Computed values

HSE12s predicts that ErAu2Sn [I4/mmm] has a calculated E_g of 0.0 eV.

HISS gives the (010) surface of CuInS2 [Pna21] (11.6 Å film) a calculated E_g of 2.3 eV. In the lab, bulk CuInS2 (chalcopyrite, I-42d) shows a band gap of 1.53 eV (300 K).

PBEsol predicts that the (001) facet of RuPd2NiGe2 [P42/nmc, tetragonal] (d_slab = 19.1 Å) has a calculated E_g of 0.0 eV.

M05 predicts that Au2SiO3 [Cc, monoclinic] has a calculated E_g of 3.3 eV.

HSEsol+SOC gives the (0001) facet of Zr2CuZn6 [P-3m1, trigonal] (d_slab = 11.0 Å) a calculated E_g of 0.0 eV.

HSE06 gives the (110) surface of Ga2GeS [I-42d] (4.0 Å film) a calculated E_g of 2.1 eV.

TASK gives the (11-20) surface of SrPdF6 [R-3m] (7.3 Å film) a calculated E_g of 2.7 eV.

LDA predicts that Ag2ZnSnS4 [Pmc21, orthorhombic] (remark: doubtful: the gap is so narrow that the bands may be crossed or inverted) has a calculated E_g of 0.1 eV.

HISS gives the (001) facet of Cs2TlVSe4 [I-42m, tetragonal] (d_slab = 11.5 Å) a calculated E_g of 2.0 eV.

LDA predicts that Cu2In2Sb [C2/m, monoclinic] has a calculated E_g of 0.0 eV.

HSE06 gives FeNi5P [P4/mmm] a calculated E_g of 0.0 eV.

HSE06 predicts that the (101) facet of Zr5RuFe4 [P4/mmm, tetragonal] (d_slab = 9.3 Å) has a calculated E_g of 0.0 eV.

r2SCAN predicts that the (311) facet of L12 TiPd3 [Pm-3m, cubic] (d_slab = 5.8 Å) has a calculated E_g of 0.0 eV.

HSE06 predicts that the (100) facet of Sr4SbTe2Cl [I4/mmm, tetragonal] (d_slab = 6.5 Å) has a calculated E_g of 2.1 eV.

PBEsol predicts that the (100) facet of Ca2Ag [I4/mmm, tetragonal] (d_slab = 9.2 Å) has a calculated E_g of 0.0 eV.

r2SCAN gives the (110) facet of NiCuTe [F-43m, cubic] (d_slab = 6.1 Å) a calculated E_g of 0.0 eV.

HISS predicts that a freestanding sheet of In2SeS [P63mc, hexagonal] (4L) has a calculated E_g of 2.0 eV.

PBEsol gives MoW3Pt8 [Immm, orthorhombic] a calculated E_g of 0.0 eV.

r2SCAN+rVV10 predicts that Ni6BSn2 [Fm-3m, cubic] has a calculated E_g of 0.0 eV.

LDA+U gives UNI [P4/nmm] a calculated E_g of 0.9 eV.

HISS predicts that La2SnPbO2 [P4mm, tetragonal] has a calculated E_g of 0.0 eV.

PBEsol gives the (110) facet of SrGeF6 [Fm-3m, cubic] (d_slab = 14.9 Å) a calculated E_g of 4.8 eV.

HSEsol predicts that the (010) facet of LiP [P21/c, monoclinic] (d_slab = 4.9 Å) has a calculated E_g of 0.4 eV.

BEEF-vdW predicts that the (100) surface of GeS2 [Fdd2] (6.4 Å film) has a calculated E_g of 1.5 eV. In the lab, bulk GeS2 (phase not stated) shows a band gap of 3.4 eV.